DFT results

- hexagonal Nb4AlC2P (P-6m2): r²SCAN shortest Nb–C distance 2.18 Å, shortest Nb–P distance 2.55 Å, shortest Nb–Al distance 2.88 Å
- NaZn(SO4)F (C2/c): r²SCAN calculated derivative of the smallest direct gap with respect to ln V -5.93 eV, bulk modulus 68.9 GPa
- monoclinic OsSbS (P2_1/c): r²SCAN stiffness matrix element C46 -25.5 GPa
- Ac4NiGa3O12 (I4/mmm): r²SCAN+U magnitude of the spin contribution to the nickel magnetic moment in the presence of SOC 1.04 μB
- orthorhombic FrCuPuTe3 (Cmcm): r²SCAN+rVV10 electron DOS effective mass 13 m_0, CB effective density of states at room temperature 1.2e+21 per cm³, gap to the next-higher conduction band in the same spin channel 0.00 eV, effective mass of a hole (m*_h) 2.8 m_0, hole density-of-states effective mass 3.8 m_0, effective density of states in the valence band at room temperature 1.9e+20 per cm³
- CaYMgAl (F-43m): r²SCAN average Ca Bader charge 1.25 e, average Y Bader charge 1.18 e, average Mg Bader charge -0.12 e, average Al Bader charge -2.31 e
- orthorhombic KTlSeO4 (Cmcm): r²SCAN shifted to the HSE06 gap a-axis refractive index at 589 nm 1.79, refractive index n_b at 589 nm 1.84, refractive index n in the crystallographic c direction at λ = 589 nm 1.82
- monoclinic Ag2AuSbTe4 (P2/m): r²SCAN+rVV10 principal EFG component V_zz at the Sb site 1.51 ×10²¹ V/m², Sb quadrupolar asymmetry parameter η_Q 0.39, Sb NQCC (absolute value) 19.8 MHz, highest Sb NQR frequency 5.77 MHz
- rhombohedral PbMn3(CO3)4 (R32): r²SCAN+U shortest C–O distance 1.28 Å, shortest Mn–O distance 2.13 Å, shortest Pb–O distance 2.53 Å
- monoclinic CaMg9Ni3 (C2/m): r²SCAN principal EFG component V_zz at the Ca site 0.85 ×10²¹ V/m², Ca quadrupolar asymmetry parameter η_Q 0.44, Ca NQCC (absolute value) 0.837 MHz, highest Ca NQR frequency 0.176 MHz
- rhombohedral La8AsSe4S3 (R-3m): r²SCAN+rVV10 PDOS(E_F) of lanthanum 5d orbitals per eV per atom of La 0.72, PDOS(E_F) of lanthanum 4f orbitals per eV per atom of La 0.16, PDOS(E_F) of arsenic 4s orbitals per eV per atom of As 0.002, PDOS(E_F) of arsenic 4p orbitals per eV per atom of As 0.078, PDOS(E_F) of selenium 4p orbitals per eV per atom of Se 0.067, PDOS(E_F) of sulfur 3p orbitals per eV per atom of S 0.043
- orthorhombic CrCo2Ni6 (Fmmm): r²SCAN D(E_F) 0.80 per eV per atom
- monoclinic Ta6Mo2Rh (C2/m): r²SCAN ρλ figure of merit along the worst transport axis 21.5 ×10⁻¹⁶ Ω m²
- orthorhombic Rh4Cu2B3 (Amm2): r²SCAN stiffness matrix element C11 450 GPa, stiffness matrix element C12 161 GPa, stiffness matrix element C13 171 GPa, stiffness matrix element C22 395 GPa, stiffness matrix element C23 182 GPa, stiffness matrix element C33 296 GPa
- triclinic C5H8NO8PSr2 (P-1): r²SCAN+rVV10 average volume of strontium atoms by Bader partitioning 16.6 Å³, average volume of carbon atoms by Bader partitioning 7.0 Å³, average volume of phosphorus atoms by Bader partitioning 3.4 Å³, average volume of oxygen atoms by Bader partitioning 16.6 Å³, average volume of nitrogen atoms by Bader partitioning 9.8 Å³, average volume of hydrogen atoms by Bader partitioning 5.3 Å³
- Ba2MgAu3Sb4 (P-4m2): r²SCAN+rVV10 CIELAB lightness L* 73, a* value -2, CIE b* -1, CIE 1976 a,b chroma 3
- tetragonal Zr6NbAu (I4/mmm): r²SCAN Zr 4d orbital occupancy per atom 3.1, barycentre of the filled part of the Zr 4d band referenced to the Fermi energy -1.30 eV, Nb 4d orbital occupancy per atom 4.5, barycentre of the filled part of the Nb 4d band referenced to the Fermi energy -1.15 eV, Au 5d orbital occupancy per atom 9.5, barycentre of the filled part of the Au 5d band referenced to the Fermi energy -5.28 eV
- rhombohedral In3AlO6 (R-3): r²SCAN in-plane electron effective mass m*_ab 0.25 m_0, conduction-band effective mass along c 0.26 m_0
- monoclinic Zr3Ni2Pd2Sb4 (Pm): r²SCAN average Zr Bader charge 1.54 e, average Ni Bader charge -0.44 e, average Pd Bader charge -0.69 e, average Sb Bader charge -0.59 e
- orthorhombic K2PbF4 (Pbam): r²SCAN E(VB) − E(VB−1) 0.00 eV
- trigonal RbNaAsH (P3m1): r²SCAN+rVV10 shifted to the HSE06 gap long-wavelength refractive index 2.16, electronic contribution to the dielectric constant 4.68, refractive index at 589 nm 2.48, long-wavelength birefringence 0.105, birefringence Δn at 589 nm 0.316, optical absorption edge at 1 μm⁻¹ (direct transitions only) 1.83 eV
- Ca2FeO4 (I4/mmm): r²SCAN+U D(E_F) 0.086 per eV per atom
- tetragonal YbMn2Si2 (I4/mmm): r²SCAN CIELAB lightness L* 78, a* value -6, CIE b* 8, CIE 1976 a,b chroma 10
- LiAuI6 (P-1): r²SCAN+rVV10 calculated E_g^dir (with SOC) 0.92 eV
- CmClF2 (Cmcm): r²SCAN shifted to the HSE06 gap long-wavelength refractive index 1.76, electronic contribution to the dielectric constant 3.10, refractive index at 589 nm 1.78, long-wavelength birefringence 0.098, birefringence Δn at 589 nm 0.105, Abbe number V_d 63
- monoclinic Tl2CeCu2Se4 (C2/m): r²SCAN+rVV10 E(VB) − E(VB−1) 0.24 eV
- trigonal Ra3CdSi2O8 (P-3m1): r²SCAN cell volume per atom 15.9 Å^3/atom
- hexagonal DyAgSi (P-62m): r²SCAN cell volume per atom 19.8 Å^3/atom
- monoclinic K2Tl2Te2S (C2/m): r²SCAN+rVV10 PDOS(E_F) of thallium 6s orbitals per eV per atom of Tl 0.027, PDOS(E_F) of thallium 6p orbitals per eV per atom of Tl 0.007, PDOS(E_F) of tellurium 5s orbitals per eV per atom of Te 0.001, PDOS(E_F) of tellurium 5p orbitals per eV per atom of Te 0.076, PDOS(E_F) of sulfur 3p orbitals per eV per atom of S 0.006
- tetragonal NaLaNb4O12 (I4/mmm): r²SCAN shifted to the HSE06 gap long-wavelength refractive index 2.22, electronic contribution to the dielectric constant 4.94, refractive index at 589 nm 2.31, long-wavelength birefringence 0.003, birefringence Δn at 589 nm 0.001, Abbe number V_d 18
- hexagonal Ti2IrGa3 (P6_3/mmc): r²SCAN D(E_F) 0.45 per eV per atom
- tau-Ta2Co21B6: r²SCAN with spin–orbit coupling spin part of the magnetisation 1.02 T